HSE06-D3(BJ)//r2SCAN+rVV10 run on amorphous HfO2 with 6.7 OH per nm², reaction C4H11O3Si* + H* → Si(nBu)(OH)3 at a full inhibitor layer of butyltrihydroxysilane (bound by Si(nBu)(OH)3 + OH* → SiC4H11O3* + H2O; 4.2 per nm²), 1.19 nm² cell (remark: r2SCAN+rVV10 missed its lab check on layers' densities and losses; one patch of a glass that a learned potential made; the reference surface relaxed to a lower form) finished: barrier height = 0.87 eV, reaction energy before product desorption = 0.31 eV, reaction energy with products at infinite separation = 2.44 eV, desorption energy of the gaseous by-product = 2.14 eV
rev-vdW-DF2//r2SCAN+rVV10 run on bare TiN(100), reaction Mo(CO)6 → Mo(CO)5* + CO* at a full inhibitor layer of octylphosphonic acid (bound by OctPO3H2 → PC8H18O3* + ½ H2; 5.0 per nm²), 1.78 nm² cell (remark: not checked against measurements; a surface atom is drawn up, over an unknown barrier; from a constrained structure, not a true saddle; its electronic state is in doubt) finished: surface reaction barrier starting from the adsorbed state = 6.17 eV